Computed values

With r2SCAN+D3(BJ), we obtain for monoclinic C3H6N8O (space group P2_1/c, #14) (pressure: 2 GPa) (remark: without LO-TO splitting) a highest-frequency Γ mode without LO–TO splitting of 3447 cm^-1.

Calculations on CsGeBiBr6 (space group P312) with DFT-r2SCAN (remark: without LO-TO splitting) yield a highest-frequency Γ mode without LO–TO splitting of 173 cm^-1.